Compound  Symmetry  System  Theory  Theoretical band-gap energy [eV]
MgTlF3  Pm-3m  at 4 GPa  HSE  5.17
GaAlS3  Cmc21, No. 36  -  HSE06+D3(BJ)  3.40